DFT results

Task: estimate the r2SCAN result for Sn4S7Se [Cm] (remark: doubtful: it includes the strain energy of another functional's geometry).
Answer: formation energy -0.50 eV per atom

Task: estimate the r2SCAN result for rhombohedral Cd5S3SeTe [R3m, No. 160].
Answer: formation energy -0.73 eV per atom